First-principles data

## α-BaZn2As2 (Pnma)
hybrid DFT (HSE06) results
computed lowest direct bandgap: 0.78 eV

## Y₆Bi₁₇CrO₃₆ (P1, #1)
r2SCANh results
computed lowest direct bandgap: 3.13 eV
density ρ: 7.72 g/cm³
energy above the convex hull of competing phases: 101 meV per atom